substrate-free ZrO2 film with a thickness of 6 cation layers, cut parallel to the (100) plane of the polar Pca21 crystal, polar axis ∥ c, double-sided H2O adsorption at 4 per 26 Å² per face
functional: one-shot HSE06 on r2SCAN+rVV10 orbitals and geometries
remark: this method missed its lab check; some molecules are loosely bound and turn easily; sensitive to the arrangement of H; the k-mesh can miss a band edge
bulk-referenced IP of the surface with the higher vacuum energy: 8.02 eV
IE from the bulk valence band edge (lower-E_vac face): 6.46 eV

substrate-free Hf0.5Zr0.5O2 film with a thickness of 8 cation layers, cut parallel to the (110) plane of the polar Pca21 crystal, (1×2) surface cell, no adsorbates, polar axis along [001], Hf and Zr on alternating planes
functional: one-shot HSE06 on r2SCAN+rVV10 orbitals and geometries
remark: this method missed its lab check; the k-mesh can miss a band edge
ionization energy (IE) from the bulk VBM to the mean vacuum level of the two faces: 6.91 eV

a free-standing (010) film of 6 cation layers cut from polar orthorhombic (Pca21) HfO2, polar axis c, with 1 × (O replaced by 2 Cl) on each face per 26 Å² cell
functional: r2SCAN+rVV10
remark: the same calculation in HSE06 missed its lab check; the k-mesh can miss a band edge
ionization energy (IE) from the bulk VBM to the mean vacuum level of the two faces: 8.91 eV